Mg2YAs2, (11-20) film, about 11 Å thick (on the ordered crystal's own axes), with Al for the outermost Mg / hybrid DFT (HSE06) / theoretical energy gap: 0.0 eV
Ag2HgSiS2Se2 (Fmm2), Te_S center, 1 in 8 / HLE16 / theoretical widest DOS gap near the Fermi level EF: 0.895 eV / theoretical occupied-unoccupied gap: 0.895 eV
CaCo2Sb2 (I4/mmm) / DFT (PBEsol) / mean atomic volume: 19 Å3/atom
Ge4Te3Se (Pm-3m) / DFT-LDA / compression modulus: 62 GPa